First-principles data

When a C atom (in C3H9O3Si; bonded to 3 H and O; one of 3 alike) of the adsorbed product of the step O-H* + SiPh(OMe)3 → O-Si(OMe)3* + C6H6 on amorphous SiO2 with 4.1 OH per nm² (coverage 0.69 per nm²) is calculated with HSE06 ΔSCF on r2SCAN+rVV10 geometries (remark: not checked against measurements; one small patch, and a learned potential made the glass; the surface is metastable, as it has a lower form; the product may have lower forms), the core-level C 1s binding-energy shift (relative to C bonded to 3 H and O in gaseous SiPh(OMe)3) is 0.06 eV.